Computed values

trigonal Hf2Sn3S4Se6 in P3m1, No. 156 by PET-OMat-S+D3(BJ) (machine-learned potential) -> formation energy -0.86 eV per atom
trigonal Y2HfP3 in P-3m1, No. 164 by r2SCAN -> formation energy -1.73 eV per atom
monoclinic CdZnSSe in Pm, No. 6 by AM05 (remark: doubtful: it includes the strain energy of another functional's geometry) -> formation energy -0.61 eV per atom
tetragonal Zn3Al2 in I4/mmm, No. 139 by r2SCAN-L (remark: doubtful: it includes the strain energy of another functional's geometry) -> formation energy 0.04 eV per atom
Sr3ZnMg3Si2 in P-62m by PBEsol -> formation energy -0.30 eV per atom
TaRu2 in P63/mmc by r2SCAN+SOC -> formation energy -0.20 eV per atom
hexagonal KHgSb in P6_3/mmc, No. 194 by rVV10 -> formation energy -0.35 eV per atom
Mo3SSe5 in P3m1 by r2SCAN+rVV10 -> formation energy -0.55 eV per atom
tetragonal Li5PS in P4/mmm, No. 123 by PBEsol+D3(BJ) (remark: doubtful: it includes the strain energy of another functional's geometry) -> formation energy -1.02 eV per atom
tetragonal AgZn2AlO4 in I-42m, No. 121 by PBEsol -> formation energy -1.63 eV per atom
monoclinic HfCl2I2 in P2/c, No. 13 by r2SCAN+rVV10 -> formation energy -1.75 eV per atom
In5P3As2 in R3m by PBEsol -> formation energy -0.20 eV per atom